DFT results

- HfSbTi in #107: DFT-HSE06 calculated E_gap 0.00 eV
- Ru2TaW3 in #35: DFT-PBEsol (remark: without LO-TO splitting) top zone-centre optical mode 215 cm⁻¹